Simulation summary

Calculations on Lu2PdGa8 (P4/mmm) with PW91 yield a formation energy from the elements of -0.5 eV/atom.